Relaxed structures from a DFT study of the etch step *TaBr + *Br → TaBr2(g) (the Ta is an adatom, and takes Br from the terrace) on Ta(110) with 0.8 Br per nm² on its terrace

They can include metastable forms and reference structures, such as a clean host or a free molecule. Learned potentials proposed many of the starting structures, and made any amorphous part.

A slab (2 Br and 65 Ta atoms), relaxed in r2SCAN+rVV10 with the first 32 atoms held:
67
Lattice="11.4097 0 0 -3.8032 10.7572 0 0 0 22.5" pbc="T T F"
Ta 0.951 1.345 6
Ta 3.803 1.345 6
Ta 6.656 1.345 6
Ta 9.508 1.345 6
Ta 0 4.034 6
Ta 2.852 4.034 6
Ta 5.705 4.034 6
Ta 8.557 4.034 6
Ta -0.951 6.723 6
Ta 1.902 6.723 6
Ta 4.754 6.723 6
Ta 7.606 6.723 6
Ta -1.902 9.412 6
Ta 0.951 9.412 6
Ta 3.803 9.412 6
Ta 6.656 9.412 6
Ta 0 0 8.329
Ta 2.852 0 8.329
Ta 5.705 0 8.329
Ta 8.557 0 8.329
Ta -0.951 2.689 8.329
Ta 1.902 2.689 8.329
Ta 4.754 2.689 8.329
Ta 7.606 2.689 8.329
Ta -1.902 5.379 8.329
Ta 0.951 5.379 8.329
Ta 3.803 5.379 8.329
Ta 6.656 5.379 8.329
Ta -2.852 8.068 8.329
Ta 0 8.068 8.329
Ta 2.852 8.068 8.329
Ta 5.705 8.068 8.329
Ta 0.951 1.347 10.647
Ta 9.52 1.363 10.617
Ta -0.019 4.04 10.644
Ta 2.851 4.017 10.583
Ta 5.731 4.03 10.645
Ta 8.562 4.039 10.63
Ta -0.965 6.727 10.64
Ta 1.88 6.717 10.621
Ta 4.771 6.748 10.618
Ta 7.613 6.717 10.642
Ta -1.914 9.404 10.633
Ta 6.643 9.404 10.644
Ta 3.818 1.343 10.698
Ta 6.655 1.336 10.682
Ta 0.948 9.421 10.67
Ta 3.793 9.411 10.701
Ta 3.89 5.464 12.76
Ta 8.632 0.094 12.929
Ta 1.831 2.673 12.902
Ta 7.648 2.695 12.892
Ta 10.428 2.718 12.908
Ta 0.95 5.378 12.931
Ta 6.714 5.363 12.921
Ta 9.452 5.403 12.895
Ta -0.059 8.093 12.898
Ta 5.739 8.069 12.949
Ta 8.539 8.062 12.902
Ta -0.953 10.691 12.921
Ta 1.931 10.715 12.943
Ta 7.579 10.734 12.877
Ta 4.815 2.735 12.978
Ta 2.721 7.975 12.97
Ta 2.82 4.32 14.715
Br 3.894 9.36 14.919
Br 3.364 1.613 15.04

A slab (2 Br and 65 Ta atoms), relaxed in r2SCAN+rVV10 with the first 32 atoms held:
67
Lattice="11.4097 0 0 -3.8032 10.7572 0 0 0 22.5" pbc="T T F"
Ta 0.951 1.345 6
Ta 3.803 1.345 6
Ta 6.656 1.345 6
Ta 9.508 1.345 6
Ta 0 4.034 6
Ta 2.852 4.034 6
Ta 5.705 4.034 6
Ta 8.557 4.034 6
Ta -0.951 6.723 6
Ta 1.902 6.723 6
Ta 4.754 6.723 6
Ta 7.606 6.723 6
Ta -1.902 9.412 6
Ta 0.951 9.412 6
Ta 3.803 9.412 6
Ta 6.656 9.412 6
Ta 0 0 8.329
Ta 2.852 0 8.329
Ta 5.705 0 8.329
Ta 8.557 0 8.329
Ta -0.951 2.689 8.329
Ta 1.902 2.689 8.329
Ta 4.754 2.689 8.329
Ta 7.606 2.689 8.329
Ta -1.902 5.379 8.329
Ta 0.951 5.379 8.329
Ta 3.803 5.379 8.329
Ta 6.656 5.379 8.329
Ta -2.852 8.068 8.329
Ta 0 8.068 8.329
Ta 2.852 8.068 8.329
Ta 5.705 8.068 8.329
Ta 9.507 1.335 10.637
Ta 5.728 4.042 10.62
Ta 8.559 4.024 10.617
Ta 1.886 6.715 10.59
Ta 4.764 6.718 10.639
Ta -1.919 9.397 10.633
Ta 3.819 9.429 10.608
Ta 6.651 9.401 10.641
Ta 6.652 1.341 10.658
Ta 0.952 1.35 10.66
Ta 3.805 1.353 10.694
Ta -0.001 4.036 10.661
Ta 2.863 4.015 10.655
Ta -0.959 6.735 10.684
Ta 7.612 6.718 10.658
Ta 0.937 9.441 10.657
Ta 2.924 8.176 12.773
Ta 5.673 0.041 12.95
Ta 11.374 -0.001 12.879
Ta -0.932 2.652 12.896
Ta 1.925 2.686 12.948
Ta 4.884 2.744 12.935
Ta 7.648 2.69 12.884
Ta 0.95 5.298 12.908
Ta 6.677 5.343 12.91
Ta 9.425 5.343 12.912
Ta 3.786 5.391 12.917
Ta 5.734 8.03 12.923
Ta 8.501 8.106 12.908
Ta -1.046 10.692 12.932
Ta 4.761 10.741 12.909
Ta 0.036 8.129 12.973
Ta 2.168 6.79 14.726
Br 3.707 1.43 14.934
Br -0.591 6.396 15.012

A slab (2 Br and 65 Ta atoms), relaxed in r2SCAN+rVV10 with the first 32 atoms held:
67
Lattice="11.4097 0 0 -3.8032 10.7572 0 0 0 22.5" pbc="T T F"
Ta 0.951 1.345 6
Ta 3.803 1.345 6
Ta 6.656 1.345 6
Ta 9.508 1.345 6
Ta 0 4.034 6
Ta 2.852 4.034 6
Ta 5.705 4.034 6
Ta 8.557 4.034 6
Ta -0.951 6.723 6
Ta 1.902 6.723 6
Ta 4.754 6.723 6
Ta 7.606 6.723 6
Ta -1.902 9.412 6
Ta 0.951 9.412 6
Ta 3.803 9.412 6
Ta 6.656 9.412 6
Ta 0 0 8.329
Ta 2.852 0 8.329
Ta 5.705 0 8.329
Ta 8.557 0 8.329
Ta -0.951 2.689 8.329
Ta 1.902 2.689 8.329
Ta 4.754 2.689 8.329
Ta 7.606 2.689 8.329
Ta -1.902 5.379 8.329
Ta 0.951 5.379 8.329
Ta 3.803 5.379 8.329
Ta 6.656 5.379 8.329
Ta -2.852 8.068 8.329
Ta 0 8.068 8.329
Ta 2.852 8.068 8.329
Ta 5.705 8.068 8.329
Ta 6.65 1.337 10.649
Ta 0.952 1.363 10.642
Ta -0.009 4.047 10.646
Ta 2.831 4.015 10.617
Ta 5.724 4.027 10.614
Ta -0.959 6.723 10.647
Ta 4.765 6.731 10.585
Ta -1.908 9.412 10.6
Ta 3.797 9.429 10.641
Ta 6.651 9.414 10.643
Ta 3.806 1.346 10.701
Ta 9.505 1.346 10.661
Ta 8.565 4.035 10.652
Ta 1.882 6.733 10.653
Ta 7.617 6.708 10.693
Ta 0.946 9.426 10.666
Ta 3.711 5.297 12.765
Ta 5.683 0.041 12.925
Ta 11.37 0.066 12.861
Ta 7.65 2.647 12.889
Ta -0.936 2.728 12.914
Ta -1.861 5.359 12.9
Ta 0.902 5.381 12.941
Ta -2.757 8.129 12.932
Ta -0.017 8.079 12.894
Ta 2.879 8.092 12.924
Ta 5.711 8.144 12.902
Ta -1.036 10.649 12.933
Ta 4.7 10.75 12.923
Ta 1.838 2.716 12.953
Ta 4.884 2.75 12.959
Ta 6.595 5.283 12.982
Ta 4.488 6.671 14.714
Br 3.57 1.486 14.913
Br 7.286 7.007 15.001

A slab (2 Br and 65 Ta atoms, net moment 0.6 μB), relaxed in r2SCAN+rVV10 with the first 32 atoms held:
67
Lattice="11.4097 0 0 -3.8032 10.7572 0 0 0 22.5" pbc="T T F"
Ta 0.951 1.345 6
Ta 3.803 1.345 6
Ta 6.656 1.345 6
Ta 9.508 1.345 6
Ta 0 4.034 6
Ta 2.852 4.034 6
Ta 5.705 4.034 6
Ta 8.557 4.034 6
Ta -0.951 6.723 6
Ta 1.902 6.723 6
Ta 4.754 6.723 6
Ta 7.606 6.723 6
Ta -1.902 9.412 6
Ta 0.951 9.412 6
Ta 3.803 9.412 6
Ta 6.656 9.412 6
Ta 0 0 8.329
Ta 2.852 0 8.329
Ta 5.705 0 8.329
Ta 8.557 0 8.329
Ta -0.951 2.689 8.329
Ta 1.902 2.689 8.329
Ta 4.754 2.689 8.329
Ta 7.606 2.689 8.329
Ta -1.902 5.379 8.329
Ta 0.951 5.379 8.329
Ta 3.803 5.379 8.329
Ta 6.656 5.379 8.329
Ta -2.852 8.068 8.329
Ta 0 8.068 8.329
Ta 2.852 8.068 8.329
Ta 5.705 8.068 8.329
Ta 6.652 1.338 10.65
Ta 0.952 1.36 10.64
Ta -0.007 4.045 10.646
Ta 2.833 4.014 10.616
Ta 5.722 4.028 10.611
Ta -0.958 6.723 10.649
Ta 4.763 6.73 10.592
Ta -1.907 9.412 10.598
Ta 3.798 9.428 10.644
Ta 6.652 9.415 10.641
Ta 3.806 1.346 10.698
Ta 9.506 1.346 10.662
Ta 8.565 4.035 10.651
Ta 1.883 6.728 10.653
Ta 7.617 6.709 10.693
Ta 0.947 9.424 10.668
Ta 3.724 5.308 12.778
Ta 5.683 0.041 12.924
Ta 11.374 0.061 12.857
Ta 7.651 2.649 12.888
Ta -0.931 2.728 12.913
Ta 1.846 2.716 12.942
Ta -1.861 5.356 12.901
Ta 0.907 5.38 12.94
Ta -2.758 8.131 12.931
Ta -0.019 8.078 12.896
Ta 2.875 8.093 12.932
Ta 5.715 8.142 12.896
Ta -1.038 10.65 12.93
Ta 4.702 10.746 12.926
Ta 4.884 2.76 12.956
Ta 6.587 5.285 12.98
Ta 4.473 6.729 14.747
Br 3.598 1.469 14.908
Br 7.307 6.986 15.008

A molecule (2 Br and 1 Ta atoms, net moment 3 μB), relaxed in r2SCAN+rVV10:
3
pbc="F F F"
Ta 0 -0.001 0
Br 2.422 -0.015 -0.005
Br -2.422 0.016 0.005

A slab (2 Br and 65 Ta atoms, net moment 0.4 μB), relaxed in r2SCAN+rVV10 with the first 32 atoms held:
67
Lattice="11.4097 0 0 -3.8032 10.7572 0 0 0 22.5" pbc="T T F"
Ta 0.951 1.345 6
Ta 3.803 1.345 6
Ta 6.656 1.345 6
Ta 9.508 1.345 6
Ta 0 4.034 6
Ta 2.852 4.034 6
Ta 5.705 4.034 6
Ta 8.557 4.034 6
Ta -0.951 6.723 6
Ta 1.902 6.723 6
Ta 4.754 6.723 6
Ta 7.606 6.723 6
Ta -1.902 9.412 6
Ta 0.951 9.412 6
Ta 3.803 9.412 6
Ta 6.656 9.412 6
Ta 0 0 8.329
Ta 2.852 0 8.329
Ta 5.705 0 8.329
Ta 8.557 0 8.329
Ta -0.951 2.689 8.329
Ta 1.902 2.689 8.329
Ta 4.754 2.689 8.329
Ta 7.606 2.689 8.329
Ta -1.902 5.379 8.329
Ta 0.951 5.379 8.329
Ta 3.803 5.379 8.329
Ta 6.656 5.379 8.329
Ta -2.852 8.068 8.329
Ta 0 8.068 8.329
Ta 2.852 8.068 8.329
Ta 5.705 8.068 8.329
Ta 0.948 1.34 10.649
Ta 0 4.035 10.635
Ta 2.823 4.026 10.611
Ta 5.692 4.024 10.6
Ta 8.58 4.031 10.63
Ta 7.622 6.753 10.596
Ta -1.904 9.41 10.63
Ta 0.944 9.418 10.646
Ta 6.653 9.413 10.643
Ta 3.794 1.346 10.661
Ta 6.672 1.344 10.705
Ta 9.513 1.337 10.654
Ta -0.951 6.723 10.652
Ta 1.888 6.735 10.661
Ta 4.755 6.737 10.688
Ta 3.791 9.418 10.668
Ta 6.757 5.456 12.762
Ta 2.791 0.005 12.891
Ta -0.902 2.659 12.898
Ta 1.883 2.736 12.898
Ta 4.686 2.703 12.908
Ta -1.855 5.312 12.911
Ta 3.736 5.311 12.923
Ta 0.849 5.427 12.89
Ta -0.009 8.12 12.901
Ta 2.781 8.12 12.94
Ta 8.549 8.074 12.903
Ta 4.793 10.726 12.878
Ta 7.61 10.72 12.902
Ta 7.701 2.755 12.972
Ta 5.74 8.111 13.012
Ta 1.864 10.712 12.952
Ta 5.539 4.439 14.788
Br 6.245 1.789 15.057
Br 4.253 6.979 15.092

A slab (2 Br and 65 Ta atoms, net moment 0.4 μB), relaxed in r2SCAN+rVV10 with the first 32 atoms held:
67
Lattice="11.4097 0 0 -3.8032 10.7572 0 0 0 22.5" pbc="T T F"
Ta 0.951 1.345 6
Ta 3.803 1.345 6
Ta 6.656 1.345 6
Ta 9.508 1.345 6
Ta 0 4.034 6
Ta 2.852 4.034 6
Ta 5.705 4.034 6
Ta 8.557 4.034 6
Ta -0.951 6.723 6
Ta 1.902 6.723 6
Ta 4.754 6.723 6
Ta 7.606 6.723 6
Ta -1.902 9.412 6
Ta 0.951 9.412 6
Ta 3.803 9.412 6
Ta 6.656 9.412 6
Ta 0 0 8.329
Ta 2.852 0 8.329
Ta 5.705 0 8.329
Ta 8.557 0 8.329
Ta -0.951 2.689 8.329
Ta 1.902 2.689 8.329
Ta 4.754 2.689 8.329
Ta 7.606 2.689 8.329
Ta -1.902 5.379 8.329
Ta 0.951 5.379 8.329
Ta 3.803 5.379 8.329
Ta 6.656 5.379 8.329
Ta -2.852 8.068 8.329
Ta 0 8.068 8.329
Ta 2.852 8.068 8.329
Ta 5.705 8.068 8.329
Ta 0.95 1.347 10.643
Ta 3.78 1.32 10.596
Ta 6.666 1.324 10.63
Ta 5.709 4.05 10.6
Ta -0.958 6.727 10.645
Ta 4.751 6.753 10.611
Ta -1.9 9.416 10.63
Ta 3.802 9.412 10.635
Ta 6.659 9.417 10.65
Ta 9.517 1.343 10.654
Ta -0.01 4.043 10.668
Ta 2.84 4.029 10.688
Ta 8.563 4.02 10.706
Ta 1.886 6.733 10.661
Ta 7.602 6.731 10.661
Ta 0.951 9.412 10.652
Ta 4.715 2.568 12.764
Ta 0.035 0.01 12.901
Ta 2.844 0.006 12.904
Ta -0.912 2.663 12.88
Ta 0.878 5.428 12.94
Ta 6.621 5.439 12.908
Ta 3.846 5.464 12.924
Ta -0.054 8.059 12.9
Ta 2.772 8.146 12.893
Ta 5.653 8.069 12.899
Ta 8.531 8.125 12.891
Ta 1.978 10.733 12.909
Ta 4.797 10.722 12.899
Ta 1.869 2.639 13.011
Ta 7.574 2.577 12.973
Ta -1.871 5.429 12.953
Ta 5.272 4.054 14.788
Br 8.007 4.273 15.056
Br 2.446 4.418 15.091

A slab (2 Br and 65 Ta atoms), relaxed in r2SCAN+rVV10 with the first 32 atoms held:
67
Lattice="11.4097 0 0 -3.8032 10.7572 0 0 0 22.5" pbc="T T F"
Ta 0.951 1.345 6
Ta 3.803 1.345 6
Ta 6.656 1.345 6
Ta 9.508 1.345 6
Ta 0 4.034 6
Ta 2.852 4.034 6
Ta 5.705 4.034 6
Ta 8.557 4.034 6
Ta -0.951 6.723 6
Ta 1.902 6.723 6
Ta 4.754 6.723 6
Ta 7.606 6.723 6
Ta -1.902 9.412 6
Ta 0.951 9.412 6
Ta 3.803 9.412 6
Ta 6.656 9.412 6
Ta 0 0 8.329
Ta 2.852 0 8.329
Ta 5.705 0 8.329
Ta 8.557 0 8.329
Ta -0.951 2.689 8.329
Ta 1.902 2.689 8.329
Ta 4.754 2.689 8.329
Ta 7.606 2.689 8.329
Ta -1.902 5.379 8.329
Ta 0.951 5.379 8.329
Ta 3.803 5.379 8.329
Ta 6.656 5.379 8.329
Ta -2.852 8.068 8.329
Ta 0 8.068 8.329
Ta 2.852 8.068 8.329
Ta 5.705 8.068 8.329
Ta 0.942 1.348 10.646
Ta 3.784 1.321 10.61
Ta 5.712 4.034 10.599
Ta -0.96 6.725 10.646
Ta 4.76 6.731 10.63
Ta 7.622 6.73 10.638
Ta -1.902 9.414 10.634
Ta 0.952 9.415 10.647
Ta 3.805 9.41 10.636
Ta 6.669 1.341 10.652
Ta 9.515 1.345 10.66
Ta -0.006 4.042 10.654
Ta 2.845 4.034 10.697
Ta 8.564 4.021 10.665
Ta 1.893 6.735 10.661
Ta 6.654 9.417 10.656
Ta 4.704 2.596 12.779
Ta 2.837 0.004 12.906
Ta -0.914 2.675 12.876
Ta -1.891 5.378 12.886
Ta 0.868 5.444 12.93
Ta 3.878 5.429 12.944
Ta 6.669 5.41 12.875
Ta -0.05 8.081 12.893
Ta 2.787 8.14 12.883
Ta 5.661 8.051 12.91
Ta 8.543 8.103 12.899
Ta 1.962 10.738 12.877
Ta 4.807 10.697 12.889
Ta -3.759 10.751 12.903
Ta 1.855 2.652 12.996
Ta 7.611 2.665 13.112
Ta 5.576 3.983 14.817
Br 2.322 4.455 15.022
Br 7.531 2.663 15.818
